Calculated properties

Calculations on Ba5Rh2 (C2/c) with r2SCAN yield a Ba–Rh nearest-neighbor distance of 3.00 Å.
With r2SCAN, we obtain for CsO4RbSb2 (C2) a Sb–O nearest-neighbor distance of 1.97 Å, a Rb–O nearest-neighbor distance of 2.89 Å and a Cs–O nearest-neighbor distance of 2.94 Å.
Calculations on TaTe4Ti (P2/m) with r2SCAN+rVV10 yield a Ti–Te nearest-neighbor distance of 2.77 Å and a Ta–Te nearest-neighbor distance of 2.78 Å.
With r2SCAN+U, we obtain for Ba2YbUO6 (P-1) a U–O nearest-neighbor distance of 2.16 Å, an Yb–O nearest-neighbor distance of 2.22 Å and a Ba–O nearest-neighbor distance of 2.71 Å.
Calculations on C4N5S3 (P-1) with r2SCAN+rVV10 yield a C–N nearest-neighbor distance of 1.32 Å and a N–S nearest-neighbor distance of 1.62 Å.
With r2SCAN, we obtain for Cu2Ga2Pt2Zn (C2/m) a nearest-neighbour spacing d(Cu–Cu) of 2.55 Å, a Pt–Ga nearest-neighbor distance of 2.56 Å and a Pt–Zn nearest-neighbor distance of 2.64 Å.
Calculations on BiHo2Li3Se6 (C2/m) with r2SCAN yield a Li–Se nearest-neighbor distance of 2.80 Å, a Ho–Se nearest-neighbor distance of 2.85 Å and a Bi–Se nearest-neighbor distance of 2.92 Å.
Calculations on AcCaPS (R3m) with r2SCAN+rVV10 yield a Ca–P nearest-neighbor distance of 2.96 Å, a Ca–S nearest-neighbor distance of 2.99 Å and an Ac–P nearest-neighbor distance of 3.00 Å.
With r2SCAN+U, we obtain for BiLi4MnO6 (C2) a Mn–O nearest-neighbor distance of 1.91 Å, a Li–O nearest-neighbor distance of 2.06 Å and a Bi–O nearest-neighbor distance of 2.07 Å.
Calculations on FePtP (P4/nmm) with r2SCAN yield a Fe–P nearest-neighbor distance of 2.22 Å and a Pt–P nearest-neighbor distance of 2.26 Å.
Calculations on CaHgTi2O6 (C2/c) with r2SCAN yield a Ti–O nearest-neighbor distance of 1.77 Å, a Hg–O nearest-neighbor distance of 2.05 Å and a Ca–O nearest-neighbor distance of 2.36 Å.
With r2SCAN+rVV10, we obtain for C2H4N4S (P2_1/c) a H–N nearest-neighbor distance of 1.01 Å, a C–N nearest-neighbor distance of 1.32 Å and a N–S nearest-neighbor distance of 1.67 Å.
With r2SCAN, we obtain for LiAgTe (F-43m) an Ag–Te nearest-neighbor distance of 2.82 Å and a Li–Ag nearest-neighbor distance of 2.82 Å.
Calculations on In3Te6UY2 (C2/m) with r2SCAN+rVV10 yield an Y–Te nearest-neighbor distance of 3.09 Å, a U–Te nearest-neighbor distance of 3.15 Å and an In–Te nearest-neighbor distance of 3.35 Å.
Calculations on PdSc3 (Cmcm) with r2SCAN yield a Sc–Pd nearest-neighbor distance of 2.72 Å.
With r2SCAN+rVV10, we obtain for BaSrSb2 (Cm) a nearest-neighbour spacing d(Sb–Sb) of 2.88 Å, a Ba–Sb nearest-neighbor distance of 3.39 Å and a Sr–Sb nearest-neighbor distance of 3.40 Å.
Calculations on In2Pd5Sn (I4/mmm) with r2SCAN yield a Pd–In nearest-neighbor distance of 2.73 Å, a nearest-neighbour spacing d(Pd–Pd) of 2.80 Å and a Pd–Sn nearest-neighbor distance of 2.80 Å.
Calculations on Br4KLiSr (P2_1/m) with r2SCAN+rVV10 yield a Li–Br nearest-neighbor distance of 2.42 Å, a Sr–Br nearest-neighbor distance of 3.05 Å and a K–Br nearest-neighbor distance of 3.20 Å.
Calculations on AgAlAu4Sc2 (R-3m) with r2SCAN yield an Au–Al nearest-neighbor distance of 2.69 Å, a Sc–Au nearest-neighbor distance of 2.78 Å and an Ag–Au nearest-neighbor distance of 2.91 Å.
With r2SCAN, we obtain for Al2CuMn (P4/mmm) a Cu–Al nearest-neighbor distance of 2.62 Å and a Mn–Al nearest-neighbor distance of 2.62 Å.
Calculations on InAl2CrS6 (C2/c) with r2SCAN yield an Al–S nearest-neighbor distance of 2.23 Å, a Cr–S nearest-neighbor distance of 2.42 Å and an In–S nearest-neighbor distance of 2.57 Å.
Calculations on MnB2O4 (C2/c) with r2SCAN+U yield a B–O nearest-neighbor distance of 1.44 Å and a Mn–O nearest-neighbor distance of 2.14 Å.
Calculations on FrK2I3 (P-3m1) with r2SCAN+rVV10 yield a K–I nearest-neighbor distance of 3.53 Å and a Fr–I nearest-neighbor distance of 3.86 Å.
Calculations on CuFrO (Cmcm) with r2SCAN+rVV10 yield a Cu–O nearest-neighbor distance of 1.81 Å and a Fr–O nearest-neighbor distance of 3.12 Å.